| Formula | Space group | Case | Functional | Density of states within about 0.4 eV of the Fermi level [states/eV per atom] |
|---|---|---|---|---|
| TaNbMoP3 | Cm | neutral Ta-on-Mo antisite, 36-atom cell | r2SCAN | 0.338 |